Simulation summary

When WMo2Te6 [P3m1] is calculated with DFT-PBE (remark: doubtful: it includes the strain energy of another functional's geometry), the formation enthalpy is -0.17 eV atom⁻¹.
We ran DFT (LDA) on AuMn2CoO4 [Pmmm] (remark: doubtful) and found that its formation enthalpy is -0.88 eV atom⁻¹.
When InBSbAs [P3m1] is calculated with PET-OMat-S (machine-learned potential), the formation enthalpy is 0.23 eV atom⁻¹.
We ran DFT-r2SCAN on In5P2AsBi2 [Cm] and found that its formation enthalpy is -0.21 eV atom⁻¹.
When Hg4MgSeTe4 [I-4] is calculated with DFT-PBEsol, the formation enthalpy is -0.30 eV atom⁻¹.
When LiAg2SbI6 [P4/m] is calculated with PBE+D3(BJ), the formation enthalpy is -0.45 eV atom⁻¹.
When PbSn [P2/c] is calculated with DFT-PBEsol, the formation enthalpy is 0.05 eV atom⁻¹.
We ran AM05 on GeV4C4Sn [P3m1] (remark: doubtful: it includes the strain energy of another functional's geometry) and found that its formation enthalpy is 0.28 eV atom⁻¹.
When Ti4N4SO [Cm] is calculated with SevenNet-0+D3(BJ) (machine-learned potential), the formation enthalpy is -1.55 eV atom⁻¹.
When GdCr4Al8 [I4/mmm] is calculated with PBE+U, the formation enthalpy is -0.20 eV atom⁻¹.
When TaWC2 [Imm2] is calculated with SevenNet-0 (machine-learned potential), the formation enthalpy is -0.18 eV atom⁻¹.
We ran DFT (LDA) on Pb2SSe [P4/nmm] (remark: doubtful: it includes the strain energy of another functional's geometry) and found that its formation enthalpy is -0.55 eV atom⁻¹.
We ran DFT-r2SCAN on L12 PdCu3 [Pm-3m] (started as Pm-3m) (remark: doubtful: it includes the strain energy of another functional's geometry) and found that its formation enthalpy is -0.10 eV atom⁻¹.
We ran SevenNet-l3i5 (machine-learned potential) on SrTi2SnO6 [P4/mmm] and found that its formation enthalpy is -2.66 eV atom⁻¹.
We ran DFT (LDA) on In2SbI [P63mc] (remark: doubtful: it includes the strain energy of another functional's geometry) and found that its formation enthalpy is -0.15 eV atom⁻¹.
When Li4InH4 [I4/m] is calculated with DFT-PBEsol, the formation enthalpy is -0.23 eV atom⁻¹.